The (100) surface of LaTaO4 (space group I-4m2) (4.0 Å film) was studied in DFT (PBEsol), where its electron affinity equals 2.47 eV.
The (110) surface of rock-salt CaSe (space group Fm-3m) (10.5 Å film) was studied in revTPSS, where its ionization potential equals 4.28 eV.
Within TPSS, Bi5SbSe3Te3 (space group No. 156) (remark: doubtful: it includes the strain energy of another functional's geometry) is found to have an energy of formation of -0.29 eV per atom.
Cd3MgO4 (space group No. 221) was studied in revTPSS, where its theoretical band gap equals 0.00 eV.
A (010)-oriented surface of titanium monosilicide (TiSi) (space group No. 65) (film thickness 6.3 Å) was studied in WC, where its work function equals 3.62 eV.
The (010) surface of TiSi2 (space group Immm) (11.9 Å film) was studied in DFT (PBE), where its mean distance to the nearest neighbour equals 2.627 Å, its distance between the film's outermost nuclei equals 10.32 Å and its shortest distance between two atoms equals 2.576 Å.
a (11-20)-oriented Br2Cl3Li5 surface (space group No. 166) (film thickness 7.2 Å) was studied in HSE06 hybrid DFT, where its electron affinity equals 1.44 eV.
Within DFT (PBE), Cu substituting for Co (site 2 of 2) in Co2PtPdSi2 (space group P-4m2) (12.5% Cu) is found to have a density of states within about 0.4 eV of the Fermi level of 0.418 states/eV per atom.
Ga3InP4 (space group No. 8) was studied in DFT (PBE), where its hole mass (harmonic mean over directions) equals 0.214 m_e.
Ge6Si5Sn (space group No. 6) was studied in GFN1-xTB (tight binding) (remark: doubtful: the gap is so narrow that the bands may be inverted), where its hole mass (harmonic mean over directions) equals 0.159 m_e.
2H-tin disulfide (space group No. 164) (ε_biaxial = -2.4%, strain plane (0001)) was studied in r2SCAN+rVV10, where its theoretical widest gap near the Fermi level equals 1.756 eV and its theoretical gap between filled and empty levels equals 1.756 eV. When unstrained SnS2 (berndtite, P-3m1) is measured, the band gap is 2.1 eV.
A carbon substitutional on nitrogen (site 5 of 8) in GeN8Si5 (space group No. 9) (1 in every 16 substituted) was studied in DFT (PBE), where its net spin moment of the cell equals 0.999 μB and its largest spin moment on one atom equals 0.373 μB.
AsGa3PSb (space group No. 8) was studied in DFT (PBE), where its energy of formation equals -0.28 eV per atom.
The (11-20) surface of Cd2SeTe (space group R3m) (6.7 Å film) was studied in DFT (PBEsol), where its ionization potential equals 5.41 eV.
Within DFT (PBE), the (100) surface of TiTaSiGe (space group Pmn21) (5.2 Å film) is found to have a mean distance to the nearest neighbour of 2.529 Å, a distance between the film's outermost nuclei of 4.161 Å and a shortest distance between two atoms of 2.427 Å.
CaCoFeP2 (space group No. 119) was studied in DFT (PBE), where its density of states within about 0.2 eV of the Fermi level equals 0.548 states/eV per atom.